Calculated properties

Q: What does r2SCAN, of the electrons alone give for LiTlTe in F-43m?
A: The Δn is 0.000 and the refractive index n is 3.715.

Task: estimate the r2SCAN, of the electrons alone, at long wavelengths result for Na2AgAs in Cmcm.
Answer: Δn 0.952 and refractive index n 3.107

Q: What does HSE06, of the electrons alone, at long wavelengths give for P2O3 in Fdd2?
A: The Δn is 0.168 and the refractive index n is 1.590.

Task: estimate the r2SCAN, of the electrons alone, at long wavelengths result for NbO2(ClO2) in P21.
Answer: Δn 0.352 and refractive index n 2.150